Simulation summary

compound, symmetry, system, theory, remark, result
cubic Y2O3, -, "vacancy–Si complex (V(O)–Si(Y)), charge +1, on the Y site with 6 O at 2.25 to 2.33 Å, atom: Y with 5 O at 2.20 to 2.29 Å, 2.4 Å from the defect", HSE06 ΔSCF on r2SCAN geometries, "such values missed their lab check, which had only other elements", Y 3d BE shift referenced to the same crystallographic site in the pristine host 0.40 eV; Y 3d binding energy minus its site-averaged value in the defect-free lattice 0.38 eV
α-Al2O3, R-3c, "Y–Hf complex (Y(Al)–Hf(Al)), charge +1, atom: Y with 9 O at 2.05 to 2.96 Å, part of the defect", HSE06 ΔSCF on r2SCAN geometries, "such values missed their lab check, which had only other elements", Y 3d XPS chemical shift vs. Y on the Al site (q = 0) 0.55 eV
hexagonal La2O3, P-3m1, "Y–Y complex (Y(La)–Y(La)), charge 0, atom: Y with 7 O at 2.24 to 2.74 Å, part of the defect", HSE06 ΔSCF on r2SCAN geometries, "such values missed their lab check, which had only other elements", Y 3d XPS chemical shift vs. Y on the La site (q = 0) -0.04 eV
2H-AlN, -, "Y–Li complex (Y(Al)–Li(Al)), charge -2, atom: Y with 5 N at 2.08 to 2.74 Å, part of the defect", HSE06 ΔSCF on r2SCAN geometries, "such values missed their lab check, which had only other elements", Y 3d XPS chemical shift vs. Y on the Al site (q = 0) -1.30 eV
monoclinic HfO2, P21/c, "Sn on Hf's site next to Y on Hf's site, charge -1, atom: Y with 7 O at 2.17 to 2.37 Å, part of the defect", HSE06 ΔSCF on r2SCAN geometries, "such values missed their lab check, which had only other elements", Y 3d XPS chemical shift vs. Y on the Hf site (q = -1) 0.10 eV